Computed values

Q: What does MACE-MPA-0 (machine-learned potential) give for SrCa₅Ge₂O₂ in I4/mmm, #139?
A: The K0 is 64 GPa.

Q: What does GGA-PBEsol give for In2Ga3As4Sb in R3m?
A: The K0 is 57 GPa.